DFT results

Task: estimate the r²SCAN result for trigonal Na₅Al(PO₄)₂F₂ (P-3, trigonal).
Answer: per-axis rms displacement of Na atoms from equilibrium at 298 K 0.115 Å, per-axis rms displacement of Al atoms from equilibrium at 298 K 0.070 Å, per-axis rms displacement of P atoms from equilibrium at 298 K 0.071 Å, per-axis rms displacement of O atoms from equilibrium at 298 K 0.103 Å and per-axis rms displacement of F atoms from equilibrium at 298 K 0.092 Å

Task: estimate the r2SCAN+rVV10 result for cubic Ba₄TiP₄ (P-43n, cubic).
Answer: per-axis rms displacement of Ba atoms from equilibrium at 298 K 0.114 Å, per-axis rms displacement of Ti atoms from equilibrium at 298 K 0.091 Å and per-axis rms displacement of P atoms from equilibrium at 298 K 0.113 Å

Q: What does r²SCAN give for tetragonal ZnCr₅S₈ (I-4m2, tetragonal)?
A: The per-axis rms displacement of Zn atoms from equilibrium at 298 K is 0.090 Å, the per-axis rms displacement of Cr atoms from equilibrium at 298 K is 0.080 Å and the per-axis rms displacement of S atoms from equilibrium at 298 K is 0.080 Å.

Q: What does r²SCAN give for wolframite-type ScTaO₄ (P2/c, monoclinic)?
A: The per-axis rms displacement of Sc atoms from equilibrium at 298 K is 0.068 Å, the per-axis rms displacement of Ta atoms from equilibrium at 298 K is 0.058 Å and the per-axis rms displacement of O atoms from equilibrium at 298 K is 0.075 Å.

Q: What does r2SCAN+U give for tetragonal MnPtSnO₆ (P4₂nm, tetragonal)?
A: The per-axis rms displacement of Mn atoms from equilibrium at 298 K is 0.052 Å, the per-axis rms displacement of Pt atoms from equilibrium at 298 K is 0.046 Å, the per-axis rms displacement of Sn atoms from equilibrium at 298 K is 0.053 Å and the per-axis rms displacement of O atoms from equilibrium at 298 K is 0.076 Å.

Task: estimate the r2SCAN+rVV10 result for orthorhombic TlGeS₂ (Pnma, orthorhombic).
Answer: per-axis rms displacement of Tl atoms from equilibrium at 298 K 0.190 Å, per-axis rms displacement of Ge atoms from equilibrium at 298 K 0.121 Å and per-axis rms displacement of S atoms from equilibrium at 298 K 0.141 Å

Q: What does r2SCAN+U+rVV10 give for Fe2(C2O4)(HPO4)2·2H2O (P-1)?
A: The per-axis rms displacement of Fe atoms from equilibrium at 298 K is 0.089 Å, the per-axis rms displacement of H atoms from equilibrium at 298 K is 0.167 Å, the per-axis rms displacement of C atoms from equilibrium at 298 K is 0.095 Å, the per-axis rms displacement of P atoms from equilibrium at 298 K is 0.089 Å and the per-axis rms displacement of O atoms from equilibrium at 298 K is 0.115 Å.

Q: What does r²SCAN give for scheelite-type BiAsO₄?
A: The per-axis rms displacement of Bi atoms from equilibrium at 298 K is 0.091 Å, the per-axis rms displacement of As atoms from equilibrium at 298 K is 0.067 Å and the per-axis rms displacement of O atoms from equilibrium at 298 K is 0.091 Å.

Q: What does r²SCAN give for KScO2 (R-3m)?
A: The per-axis rms displacement of K atoms from equilibrium at 298 K is 0.095 Å, the per-axis rms displacement of Sc atoms from equilibrium at 298 K is 0.065 Å and the per-axis rms displacement of O atoms from equilibrium at 298 K is 0.074 Å.

Q: What does r²SCAN give for monoclinic TlSmW₂O₈ (C2/c, monoclinic)?
A: The per-axis rms displacement of Tl atoms from equilibrium at 298 K is 0.129 Å, the per-axis rms displacement of Sm atoms from equilibrium at 298 K is 0.069 Å, the per-axis rms displacement of W atoms from equilibrium at 298 K is 0.064 Å and the per-axis rms displacement of O atoms from equilibrium at 298 K is 0.090 Å.

Q: What does r2SCAN+rVV10 give for monoclinic ordered Ba₀.₅Sr₀.₂₅Ca₀.₂₅Se (P2/m, monoclinic)?
A: The per-axis rms displacement of Ba atoms from equilibrium at 298 K is 0.099 Å, the per-axis rms displacement of Sr atoms from equilibrium at 298 K is 0.097 Å, the per-axis rms displacement of Ca atoms from equilibrium at 298 K is 0.107 Å and the per-axis rms displacement of Se atoms from equilibrium at 298 K is 0.100 Å.

Q: What does r²SCAN give for rhombohedral SrBiO₃ (R3, rhombohedral)?
A: The per-axis rms displacement of Sr atoms from equilibrium at 298 K is 0.094 Å, the per-axis rms displacement of Bi atoms from equilibrium at 298 K is 0.078 Å and the per-axis rms displacement of O atoms from equilibrium at 298 K is 0.109 Å.

Q: What does r2SCAN+U give for inverse weberite MnGaF₅·2H₂O?
A: The per-axis rms displacement of Mn atoms from equilibrium at 298 K is 0.100 Å, the per-axis rms displacement of Ga atoms from equilibrium at 298 K is 0.082 Å, the per-axis rms displacement of O atoms from equilibrium at 298 K is 0.160 Å, the per-axis rms displacement of H atoms from equilibrium at 298 K is 0.194 Å and the per-axis rms displacement of F atoms from equilibrium at 298 K is 0.124 Å.

Q: What does r²SCAN give for rhombohedral InRhF₆ (R-3, rhombohedral)?
A: The per-axis rms displacement of In atoms from equilibrium at 298 K is 0.083 Å, the per-axis rms displacement of Rh atoms from equilibrium at 298 K is 0.075 Å and the per-axis rms displacement of F atoms from equilibrium at 298 K is 0.112 Å.

Task: estimate the r²SCAN result for triclinic Sr₄ZrN₄ (P-1, triclinic).
Answer: per-axis rms displacement of Sr atoms from equilibrium at 298 K 0.094 Å, per-axis rms displacement of Zr atoms from equilibrium at 298 K 0.070 Å and per-axis rms displacement of N atoms from equilibrium at 298 K 0.101 Å

Task: estimate the r2SCAN+rVV10 result for orthorhombic GaCrSe₃ (Cmc2₁, orthorhombic).
Answer: per-axis rms displacement of Ga atoms from equilibrium at 298 K 0.101 Å, per-axis rms displacement of Cr atoms from equilibrium at 298 K 0.086 Å and per-axis rms displacement of Se atoms from equilibrium at 298 K 0.094 Å

Task: estimate the r²SCAN result for Ho3Au3Sb4 (I-43d).
Answer: per-axis rms displacement of Ho atoms from equilibrium at 298 K 0.094 Å, per-axis rms displacement of Au atoms from equilibrium at 298 K 0.095 Å and per-axis rms displacement of Sb atoms from equilibrium at 298 K 0.084 Å

Q: What does r²SCAN give for PuNi3-type YNi₃?
A: The per-axis rms displacement of Y atoms from equilibrium at 298 K is 0.081 Å and the per-axis rms displacement of Ni atoms from equilibrium at 298 K is 0.078 Å.

Task: estimate the r2SCAN+rVV10 result for Tl2B2Se7 (C2/c).
Answer: per-axis rms displacement of Tl atoms from equilibrium at 298 K 0.189 Å, per-axis rms displacement of B atoms from equilibrium at 298 K 0.138 Å and per-axis rms displacement of Se atoms from equilibrium at 298 K 0.148 Å

Task: estimate the r²SCAN result for Al.
Answer: per-axis rms displacement of Al atoms from equilibrium at 298 K 0.090 Å

Task: estimate the r²SCAN result for skutterudite Sn3Ir2Se3 (R-3).
Answer: per-axis rms displacement of Sn atoms from equilibrium at 298 K 0.076 Å, per-axis rms displacement of Ir atoms from equilibrium at 298 K 0.060 Å and per-axis rms displacement of Se atoms from equilibrium at 298 K 0.071 Å

Q: What does r²SCAN give for cubic Zn₄B₆O₁₂Se (I-43m, cubic)?
A: The per-axis rms displacement of Zn atoms from equilibrium at 298 K is 0.074 Å, the per-axis rms displacement of B atoms from equilibrium at 298 K is 0.061 Å, the per-axis rms displacement of O atoms from equilibrium at 298 K is 0.068 Å and the per-axis rms displacement of Se atoms from equilibrium at 298 K is 0.076 Å.

Task: estimate the r²SCAN result for Li2SrSnS4 (I-42m).
Answer: per-axis rms displacement of Li atoms from equilibrium at 298 K 0.148 Å, per-axis rms displacement of Sr atoms from equilibrium at 298 K 0.115 Å, per-axis rms displacement of Sn atoms from equilibrium at 298 K 0.096 Å and per-axis rms displacement of S atoms from equilibrium at 298 K 0.111 Å

Task: estimate the r²SCAN result for monoclinic Ca₂InRuO₆ (P2₁/c, monoclinic).
Answer: per-axis rms displacement of Ca atoms from equilibrium at 298 K 0.084 Å, per-axis rms displacement of In atoms from equilibrium at 298 K 0.063 Å, per-axis rms displacement of Ru atoms from equilibrium at 298 K 0.054 Å and per-axis rms displacement of O atoms from equilibrium at 298 K 0.084 Å

Q: What does r²SCAN give for MgSeO3·2H2O (P21/c)?
A: The per-axis rms displacement of Mg atoms from equilibrium at 298 K is 0.091 Å, the per-axis rms displacement of H atoms from equilibrium at 298 K is 0.168 Å, the per-axis rms displacement of Se atoms from equilibrium at 298 K is 0.086 Å and the per-axis rms displacement of O atoms from equilibrium at 298 K is 0.111 Å.

Task: estimate the r²SCAN result for Ba4Sb6O19 (I23).
Answer: per-axis rms displacement of Ba atoms from equilibrium at 298 K 0.085 Å, per-axis rms displacement of Sb atoms from equilibrium at 298 K 0.057 Å and per-axis rms displacement of O atoms from equilibrium at 298 K 0.081 Å

Task: estimate the r²SCAN result for orthorhombic TaCrP (Pnma, orthorhombic).
Answer: per-axis rms displacement of Ta atoms from equilibrium at 298 K 0.055 Å, per-axis rms displacement of Cr atoms from equilibrium at 298 K 0.054 Å and per-axis rms displacement of P atoms from equilibrium at 298 K 0.057 Å

Task: estimate the r2SCAN+rVV10 result for rhombohedral Ba₃LaYS₆ (R-3c, rhombohedral).
Answer: per-axis rms displacement of Ba atoms from equilibrium at 298 K 0.099 Å, per-axis rms displacement of La atoms from equilibrium at 298 K 0.089 Å, per-axis rms displacement of Y atoms from equilibrium at 298 K 0.084 Å and per-axis rms displacement of S atoms from equilibrium at 298 K 0.102 Å

Q: What does r2SCAN+rVV10 give for tetragonal LaTeCl (P4/nmm, tetragonal)?
A: The per-axis rms displacement of La atoms from equilibrium at 298 K is 0.089 Å, the per-axis rms displacement of Te atoms from equilibrium at 298 K is 0.092 Å and the per-axis rms displacement of Cl atoms from equilibrium at 298 K is 0.098 Å.

Q: What does r²SCAN give for rhombohedral SnP₃ (R-3m, rhombohedral)?
A: The per-axis rms displacement of Sn atoms from equilibrium at 298 K is 0.094 Å and the per-axis rms displacement of P atoms from equilibrium at 298 K is 0.096 Å.

Q: What does r2SCAN+U give for MnVO3 (P-1)?
A: The per-axis rms displacement of Mn atoms from equilibrium at 298 K is 0.078 Å, the per-axis rms displacement of V atoms from equilibrium at 298 K is 0.064 Å and the per-axis rms displacement of O atoms from equilibrium at 298 K is 0.077 Å.

Task: estimate the r2SCAN+U result for orthorhombic FrNiAlF₆ (Imma, orthorhombic).
Answer: per-axis rms displacement of Fr atoms from equilibrium at 298 K 0.134 Å, per-axis rms displacement of Ni atoms from equilibrium at 298 K 0.077 Å, per-axis rms displacement of Al atoms from equilibrium at 298 K 0.074 Å and per-axis rms displacement of F atoms from equilibrium at 298 K 0.109 Å